When tetragonal CoNi3 in I4/mmm (+3% uniaxial strain along [001]) is calculated with DFT-LDA, the mean density of states in a window of roughly ±0.2 eV centred on EF is 1.287 states/eV per atom, the average Fermi velocity is 2.568 10⁵ m/s, the electron spin polarization in an energy window around EF is -72.19 % and the maximum local spin moment is 1.642 Bohr magnetons. In experiments on unstrained CoNi3 (Fm-3m), the ordered moment is 1.9 μB (for Co, neutron diffraction).
We ran PBE+D3(BJ) on MgLiSn in F-43m and found that its mean density of states in a window of roughly ±0.2 eV centred on EF is 0.401 states/eV per atom, its average Fermi velocity is 9.228 10⁵ m/s, its Hill shear modulus is 20.95 GPa, its Hill-averaged Young's modulus is 52.73 GPa, its elastic stiffness coefficient c11 is 56.42 GPa and its elastic stiffness coefficient c12 is 26.38 GPa.